DFT results

With DFT-r2SCAN, we obtain for LaMn2Ga2 (space group I4/mmm) (remark: not the ground state) a magnetic moment of 1.48 Bohr magnetons per atom.